First-principles data

With r2SCAN+rVV10, we obtain for tricarbonyl(2,3-dimethylbutadiene)ruthenium adsorbed on amorphous Si3N4 with 4.3×10¹⁴ cm⁻² NH2 and 4.3×10¹⁴ cm⁻² NH (in-plane cell area 1.16 nm²) (remark: one patch of a glass that a learned potential made; the slab has a lower form) a change in the cell's dipole moment on adsorption (positive if its positive end points outward) of -0.20 e Å, a zero-point correction to the adsorption energy of 0.01 eV and a harmonic entropy of adsorption (250 °C, 1 bar) of -191 J/(mol K). With r2SCAN+rVV10, we obtain for pentakis(dimethylamido)tantalum adsorbed on SiOCH, modeled as methylated amorphous SiO2 with 2.8 Si-CH3 and 1.4 OH per nm² (in-plane cell area 1.45 nm²) (remark: one patch of a glass that a learned potential made; the slab may have a lower form) a change in the cell's dipole moment on adsorption (positive if its positive end points outward) of 0.24 e Å, a zero-point correction to the adsorption energy of 0.06 eV and a harmonic entropy of adsorption (250 °C, 1 bar) of -226 J/(mol K).